| Formula | System | Theory | Remark | +1/0 CTL relative to the GaN VBM [eV] | (+1/0) charge transition level below the CBM of GaN [eV] | +1/0 trap level above the valence band edge of amorphous SiO₂ [eV] | (+1/0) charge transition level below the CBM of amorphous SiO₂ [eV] |
|---|---|---|---|---|---|---|---|
| an O vacancy near the interface of SiO2 on the polar faces of GaN | 4.4 Å into the amorphous SiO2 from interface 1, the Ga face, (0001), of GaN against SiO2, at a site bonded to 2 Si | DFT-HSE06 | one site in one model; a metastable level; a nearby site is lower; a lower state of another sort isn't counted; this method missed its lab check | 1.31 | 1.90 | 2.37 | 5.11 |